orthorhombic Hf₂ZrN₄ (#63) by r2SCAN with independent particles and HSE06's gap, where absorption reaches 1 per μm (remark: by direct transitions alone, 0.82 eV above the indirect gap) => optical absorption edge taken at α = 1 μm⁻¹ 1.58 eV
NaTa3O8 (P21/c) by DFT-r2SCAN => high-frequency dielectric constant ε∞ (r2SCAN) 4.54
rhombohedral NaSn₄Se₈ (#166) by r2SCAN+rVV10, from the Fermi surface => mean free-carrier plasma frequency ωpl 2.37 eV
hexagonal Nb₂VB₆ (#191) by DFT-PBEsol => resistivity of a square wire of width 8 nm at 300 K 17.4 μΩ·cm
cubic IrSbTe(100) (#198) by DFT-r2SCAN => surface formation energy 1.1 J/m^2
ZnBeO2 (I-42d) by DFT-r2SCAN => calculated density 4.93 g/cc, E_hull (compound itself excluded from the hull) 43 meV per atom, cohesive energy 5.00 eV/atom
rhombohedral Mg₄GeSi (#166) by an optimally tuned hybrid with spin-orbit coupling => computed band gap Eg 0.5 eV
trigonal ScMg₂Au₃ (#164) by DFT-r2SCAN => computed band gap Eg 0.0 eV